{"formula": "CoCaSi", "sg": "P4/nmm", "case": "(100)-oriented surface, 13.5 Å film", "xc": "r2SCAN+rVV10", "DOS near E_F (about ±0.2 eV) [states/eV per atom]": 0.735}
{"formula": "MnCu2SiS4", "sg": "I-42m", "case": "(100)-oriented surface, 7.9 Å film", "xc": "DFT-PBEsol", "magnetic moment per atom [μB/atom]": 0.5}
{"formula": "InZnRhSr", "sg": "R3m", "case": "(11-20)-oriented surface, 8.8 Å film", "xc": "PET-OMAD-S (machine-learned potential)", "surface energy γ [J m⁻²]": 0.9}
{"formula": "In7Au2Ba3", "sg": "C2/m", "case": "neutral point defect B_i, 36-atom cell", "xc": "HSE12s", "DOS near E_F (about ±0.4 eV) [states/eV per atom]": 0.386}
{"formula": "IrCsS2", "sg": "P63/mmc", "case": "(11-20)-oriented surface, 7.5 Å film", "xc": "DFT-PBEsol", "CBM depth below vacuum [eV]": 2.6}
{"formula": "In2ScYN4", "sg": "I-4m2", "case": "(100)-oriented surface, 9.4 Å film", "xc": "N12-SX", "calculated energy gap [eV]": 1.8}
{"formula": "Al3Cr", "sg": "P63/mmc", "case": "(0001)-oriented surface, 9.1 Å film", "xc": "DFT (LDA)", "remark": "doubtful", "surface energy γ [J m⁻²]": 1.1}
{"formula": "ZrCaAsPO8", "sg": "Cm", "xc": "BEEF-vdW", "m_e* [m₀]": 1.23}
{"formula": "TaSc8", "sg": "I4/mmm", "case": "(001)-oriented surface, 6.7 Å film", "xc": "DFT-HSE06", "remark": "doubtful: it includes the strain energy of another functional's geometry", "surface energy γ [J m⁻²]": 1.3}
{"formula": "NbTiCAs", "sg": "P-6m2", "case": "(11-20)-oriented surface, 4.9 Å film", "xc": "PET-MAD-S 1.6 (machine-learned potential)", "surface energy γ [J m⁻²]": 2.4}
{"formula": "Ir3Ni4", "sg": "I4/mmm", "case": "Ru substituting for Ir (next to 8 Ir and 4 Ni), 1 in 15", "xc": "DFT-HSE06", "substitution energy [eV]": 0.1}
{"formula": "Rh7Yb4Sb6", "sg": "Im-3m", "case": "point defect Co_Rh (6-fold site), 1 in 14", "xc": "r2SCAN+rVV10", "DOS near E_F (about ±0.4 eV) [states/eV per atom]": 3.116, "spin polarisation near the Fermi level [%]": 10.29, "max. atomic spin moment m_s [μB]": 1.647}